First-principles data

Task: estimate the DFT (LDA) result for Pca21-phase Hf0.5Zr0.5O2 with strontium on 3.12% of its cation sites, 1.56% of its O sites vacant to compensate and a further 1.56% vacant without compensation (fully relaxed (zero stress), one Zr16Hf15SrO62 SQS realization, single ferroelectric domain, Voigt axes 1 ∥ long lattice vector and 3 ∥ P counted from fluorite) (remark: not checked against measurements).
Answer: C44 83 GPa, C55 85 GPa and C66 120 GPa

Q: What does DFT (LDA) give for polar orthorhombic (Pca21) Hf0.5Zr0.5O2 with Tm on 6.25% of the cation sites and compensating vacancies on 1.56% of the O sites (stress-free, one quasi-random Hf15Zr15Tm2O63 cell, single domain, axis 1 the long one and 3 along the polarization as counted from fluorite) (remark: not checked against measurements)?
A: The C44 is 85 GPa, the C55 is 86 GPa and the C66 is 122 GPa.

Task: estimate the DFT-PBEsol result for polar orthorhombic (Pca21) ZrO2 with Zn on 3.12% of the cation sites and compensating vacancies on 1.56% of the O sites ((001) film at +2% biaxial strain, one quasi-random Zr31ZnO63 cell, single domain, axis 1 the long one and 3 along the polarization as counted from fluorite) (remark: not checked against measurements).
Answer: C44 70 GPa, C55 58 GPa and C66 87 GPa

Q: What does DFT (LDA) give for polar orthorhombic (Pca21) Hf0.75Zr0.25O2 with Gd on 12.5% of the cation sites and compensating vacancies on 3.12% of the O sites (stress-free, one quasi-random Hf21Zr7Gd4O62 cell, single domain, axis 1 the long one and 3 along the polarization as counted from fluorite) (remark: not checked against measurements)?
A: The C44 is 74 GPa, the C55 is 69 GPa and the C66 is 101 GPa.

Task: estimate the DFT-PBEsol result for Sc,P-codoped polar orthorhombic Hf0.5Zr0.5O2 (Pca2₁) with 9.38% Sc and 9.38% P on the cation sites (fully relaxed (zero stress), one Hf13Zr13Sc3P3O64 SQS realization, single ferroelectric domain, Voigt axes 1 ∥ long lattice vector and 3 ∥ P counted from fluorite) (remark: not checked against measurements).
Answer: C44 65 GPa, C55 48 GPa and C66 74 GPa